Within DFT-PBE, a thin (0001)-oriented layer of Co (about 12 Å thick, with Cu for the outermost Co) is found to have an average DOS within approximately ±0.2 eV of the Fermi level of 0.758 states/eV per atom, a spin polarization near the Fermi level of -55.78 % and a largest local spin magnetic moment μ_spin of 1.651 Bohr magnetons.
monoclinic Zr2Hf3N5 [C2/m] was studied in LDA (VWN), where its average DOS within approximately ±0.4 eV of the Fermi level equals 0.311 states/eV per atom.
A C-for-N substitution (CN) (next to 2 Mo and 4 Nb) in orthorhombic MoNbN2 [Pmm2] (12.5% C) was studied in DFT-PBE, where its average DOS within approximately ±0.4 eV of the Fermi level equals 0.336 states/eV per atom.
Within optB86b-vdW, orthorhombic Li2GeO3 [Cmc2_1] (remark: doubtful: it includes the strain energy of another functional's geometry) is found to have a formation energy from the elements of -2.09 eV atom⁻¹.
A thin (010)-oriented layer of NiSi2P3 (about 11 Å thick (on the ordered crystal's own axes), with Sb for the outermost P) was studied in DFT-PBEsol, where its workfunction equals 4.54 eV.
A Pb-for-Bi substitution (PbBi) in beta-Ti4Bi2O11 (1 in 4) was studied in DFT-r2SCAN (remark: doubtful: it includes the strain energy of another functional's geometry), where its substitution energy equals 1.35 eV.
monoclinic InBi2SbTe3Se3 [Cm] was studied in PET-OMat-S+D3(BJ) (machine-learned potential), where its shear sound speed (polycrystalline) equals 1.549 km/s and its Debye temperature derived from elastic moduli equals 166.4 K.
A neutral Zr-on-Hf antisite in HfZrCO [R3m] (28-atom cell, from the pure elements) was studied in r2SCAN+SOC (remark: doubtful: it includes the strain energy of another functional's geometry), where its formation enthalpy equals -0.14 eV.
As measured, SnS (Pnma) has an electron affinity of 3.65 eV (single crystal, 300 K, XPS and IPES). Within DFT-PBE, orthorhombic SnS(010) [Pnma] (6.0 Å film) is found to have an electron affinity (EA) of 4.07 eV.
Within DFT-r2SCAN, a Sn-for-P substitution (SnP) (site 2 of 5) in monoclinic Al4Ga4P5As3 [Cm] (1 in 10) (remark: doubtful: the moment doesn't fit the electron count, so bands are partly filled on this k-mesh) is found to have a total spin magnetic moment of the cell of 0.556 Bohr magnetons and a largest local spin magnetic moment μ_spin of 0.070 Bohr magnetons.
An O-for-N substitution (ON) (next to 3 Al and 1 In) in monoclinic Al3GaIn2N6 [Cm] (1 in 18) was studied in DFT-PBE (remark: doubtful: it includes the strain energy of another functional's geometry), where its substitution energy equals -1.52 eV.
Within DFT-PBE, trigonal Sn2GeSeTe2(11-20) [P3m1] (8.7 Å film) is found to have an avg. NN distance r_NN of 2.803 Å, a separation of the film's two opposite outermost atomic planes of 6.792 Å and a shortest nearest-neighbor distance of 2.611 Å.
Within DFT-PBEsol, the (100) surface of C54 TiGe2 [Fddd] (6.2 Å film) is found to have an E_surf of 1.83 J/m2.
Within DFT-PBEsol, cubic ScMg3 [Pm-3m] is found to have an average DOS within approximately ±0.2 eV of the Fermi level of 0.902 states/eV per atom and a mean magnitude of the group velocity on the Fermi surface of 4.342 10⁵ m/s.
Within DFT-PBE, a 2D form of tetragonal ZnPbO2 [P4mm] (1 layer) is found to have a directional harmonic mean hole mass ⟨1/m_h*⟩⁻¹ of 0.544 m_0.
Within revPBE, Sr2TiTaO6 [P4/mmm] is found to have an average DOS within approximately ±0.4 eV of the Fermi level of 0.207 states/eV per atom.